Simulation summary

Calculations on the MoV2Ti (110) surface (F-43m) (film thickness 4.3 Å) with DFT-PBEsol yield an electron work function of 4.50 eV.
Calculations on the HgEu (110) surface (Pm-3m) (film thickness 8.1 Å) with HISS yield an electron work function of 2.89 eV.
Calculations on the Au2Ca4Ge (10-11) surface (R-3m) (film thickness 8.6 Å) with DFT-HSE06 yield an electron work function of 2.62 eV.
Calculations on the Pt2ThB2C (100) surface (I4/mmm) (film thickness 7.6 Å) with DFT-r2SCAN yield an electron work function of 4.41 eV.